First-principles data

HISS + transition-state theory with r2SCAN prefactors gives interstitial H in a-InGaZnO4 cooled at a rate of 270 K ps⁻¹ (168-atom sample no. 5) (remark: a learned potential made the glass; the activation energy is too high, to judge by measurements; the highest saddle's energy is only estimated) a log10 of the defect's diffusivity in cm²/s (charge +1, at 100 °C) of -15.7, a log10 of the defect's diffusivity in cm²/s (charge +1, at 200 °C) of -12.4, a log10 of the defect's diffusivity in cm²/s (charge +1, at 300 °C) of -10.4 and a log10 of the defect's diffusivity in cm²/s (charge +1, at 400 °C) of -9.0.